Calculated properties

Mg5ZrAg6 in Immm
functional: r²SCAN
volume: 18.5 Å³/atom